| compound | symmetry | system | functional | remark | result |
|---|---|---|---|---|---|
| the aqueous cleavage of the Si-H bond of Si(OH)-H on an edge of a ten-atom cage cut from silicon and capped with H, as on a (100) face (a cluster model of silicon) by HF2⁻ with NH4⁺ | - | 3 further explicit waters, etchant at 1 mol/L, its parts already together, an alternative to the lowest path found, associative path | LC-ωPBE-D3(BJ)/SMD//B3LYP-D4 | this method missed its lab check; rough, as a constrained structure stands in for a saddle | maximum Gibbs energy rise from the reactants or any minimum to a later transition state at 25 °C 102.0 kJ mol⁻¹ |
| the reaction acac* → CH3C(O)CHC(CH2)O* + H* on Al/Cu-terminated η2-CuAl(001) (axes b < c < a) | - | acac: acetylacetonate | optB88-vdW//rev-vdW-DF2 | not checked against measurements | reaction energy E_rxn, non-interacting separate adsorbates -0.51 eV |
| Ga vacancy with 3 extra H atoms near the Al2O3/GaN(0001) interface | - | 0.8 Å deep in GaN, interface 1, Ga-face (0001) GaN/Al2O3 | HISS | one site in one model; a metastable level in HSE06; the defect moves or rebonds away from this site; includes a wider rearrangement of the stack; an unsure charge correction; its depth differs with its charge; the same calculation in HSE06 missed its lab check | (+5/+4) charge transition level above the VBM of GaN 0.93 eV |
| gaseous Ti(tBu)(OMe)3 | - | name: (tert-butyl)trimethoxotitanium | binary-encounter-Bethe (BEB) theory on G0W0 levels//ωB97X-D3(BJ) | not checked against measurements | electron-impact ionisation rate coefficient for Maxwellian electrons at kT = 2 eV 8.1e-16 m³/s; electron-impact ionisation rate coefficient for Maxwellian electrons at kT = 3 eV 6.3e-15 m³/s; electron-impact ionisation rate coefficient for Maxwellian electrons at kT = 5 eV 4e-14 m³/s; electron-impact ionisation rate coefficient for Maxwellian electrons at kT = 10 eV 2.1e-13 m³/s |
| a-In-Ga-O (cation ratio In:Ga = 2:1) | - | O atom (bonded to 2 In and 2 Ga; 2.51 Å from the defect) at interstitial H (charge -1; as H on metal; nearest metals In at 1.9 Å, In at 2.0 Å, In at 2.3 Å, Ga at 3.2 Å and In at 3.3 Å) | LAK on r²SCAN geometries | such values missed their lab check; a learned potential made the glass; usually not the lowest form at this charge | ¹⁷O quadrupolar coupling constant C_Q -1.75 MHz |
| Ru2Al3 | I4/mmm | vacancy-mediated migration of potassium, substituting for Al, as a complex with a vacant Al site | RPBE on r²SCAN geometries | the same calculation in r2SCAN missed its lab check; an upper bound | activation energy for diffusion with a frozen-in vacancy concentration 0.88 eV |
| aqueous conversion of [Fe(H3SiO4)(OH)(H2O)4] (octahedral, quintet, ligand bound by 1 O, protonated at O ×3) to [Fe(H3SiO4)(OH)(H2O)3] (square pyramidal, quintet, ligand bound by 1 O, protonated at O ×3) | - | balanced by liquid water; ligand, in any protonation state: silicate | PBE0-D3(BJ)/SMD//B3LYP-D4 with no outer waters | not checked against measurements | standard Gibbs energy difference (products − reactants) at 25 °C -9.2 kJ mol⁻¹ |
| substrate-free ZrO2 film 6 cation layers thick, cut parallel to the (110) plane of the tetragonal P42/nmc crystal | - | indexed in a 3.6 × 3.6 × 5.2 Å basis, double-sided H2O adsorption, 3 per side per 26 Å² cell | HSE06 on r²SCAN+rVV10 geometries | the same calculation in r2SCAN+rVV10 missed its lab check; the bare film is only metastable | ΔE per adsorbed H2O with respect to the clean film (negative when adsorption is favored) -1.188 eV |
| non-crystalline In–Ga–Zn oxide with [In]:[Ga]:[Zn] = 4:1:1 | - | O atom (of those within 4 Å) whose 1s level changes most at an O vacancy holding one H (charge +1) | HSE06 on r²SCAN geometries | such values missed their lab check; a learned potential made the glass; some sites include a lasting rearrangement of the glass | unsigned ¹⁷O QCC (C_Q), avg. of 21 sites 3.64 MHz; ¹⁷O NMR quadrupolar coupling magnitude abs(C_Q), lowest of 21 sites 0.85 MHz; upper end of the range of ¹⁷O C_Q magnitudes across 21 sites 6.23 MHz; spread (1 s.d.) in the absolute value of the nuclear quadrupole coupling constant C_Q of ¹⁷O among 21 sites 1.57 MHz; absolute value of C_Q(¹⁷O), averaged over the 4 sites with 2 In + 1 Ga coordination 5.18 MHz; mean magnitude of the nuclear quadrupole coupling constant C_Q of ¹⁷O over the 3 sites bonded to 3 In 4.48 MHz |
| gaseous Mo(C2H4)(CO)5 | - | name: pentacarbonyl(ethylene)molybdenum | binary-encounter-Bethe (BEB) theory on G0W0 levels//ωB97X-D3(BJ) | not checked against measurements | σ_max (total electron-impact ionization) 26.8 Å²; electron impact energy at maximum σ_ion 82 eV |
| ZnO | - | complex formed by a silver-for-zinc substitution and a fluorine-for-oxygen substitution, charge +1, spin 1/2, about Cs symmetry, nucleus: O with 3 Zn at 1.94 to 1.99 Å and 1 Ag at 2.05 Å, 2.05 Å from the atom with the most spin, mean of 2 alike | HSE06 | - | atomic p spin population ρ_p (PAW sphere) 0.118 electrons |
| amorphous In-Zn oxide (In:Zn = 1:3) | - | O atom (bonded to 1 In and 3 Zn at 1.95 to 2.28 Å) (the higher in coupling of 2 such), defect-free, quenched sample 5 | r²SCAN with semicore states | such values missed their lab check; a learned potential made the glass | ¹⁷O quadrupolar coupling constant C_Q 3.02 MHz |